Calculated properties

| Compound | Space group | Functional | Remark | Energy of formation [eV/atom] |
|---|---|---|---|---|
| HfAu4Si | Cmmm | DFT-HSE06 | - | -0.17 |
| AgCuSrBa | F-43m | DFT-PBEsol | - | -0.04 |
| AlFe4VSi2 | R-3m | DFT (LDA) | doubtful: it includes the strain energy of another functional's geometry | -0.71 |
| GaNiTi2 | P4/mmm | MACE-MPA-0 (machine-learned potential) | - | -0.40 |
| Fe2WZr | P4/mmm | DFT-PBEsol | - | -0.02 |
| Au5Ni | P4/mmm | MACE-MPA-0 (machine-learned potential) | - | 0.03 |
| Na3SH | Pm-3m | DFT-r2SCAN | - | -0.83 |
| Ti3WC3N | R3m | DFT-HSE06 | doubtful: it includes the strain energy of another functional's geometry | -0.99 |